EuHAt [P4/nmm]
functional: r²SCAN+rVV10
formation energy per atom: -1.2 eV atom⁻¹

Au2CuIn [I-4m2]
functional: r²SCAN
L* (CIELAB colour): 87
CIELAB a* (+ red, − green): 2
color parameter b*: 4
chroma (C*<sub>ab</sub>): 5